DFT results

A neutral Au vacancy in AuCuSn2 (space group P-6m2) (32-atom cell) was studied in r²SCAN (remark: doubtful), where its density of states within about 0.4 eV of the Fermi level equals 0.304 states/eV per atom.